Simulation summary

A 2D form of GaTe (strained +2% along both in-plane axes) was studied in DFT (PBEsol), where its ionization potential equals 5.29 eV. FeCoB2 (Amm2) (ε_[100] = +1%, uniaxial) was studied in DFT (PBE), where its longest distance from B to its first shell of neighbours equals 1.847 Å and its mean transverse strain equals -0.390 %. Within r2SCAN meta-GGA, a sheet of Sb2SeTe2 (+3% uniaxial strain along a shortest lattice vector) is found to have an ionization potential of 5.20 eV. Experiment gives Ni2MnSn (Fm-3m) a = 6.045 Å (D0_3). Heusler Ni2MnSn was studied in DFT (PBEsol), where its lattice constant a equals 5.961 Å, its density equals 9.128 g/cm³ and its mean distance to the nearest neighbour equals 2.581 Å.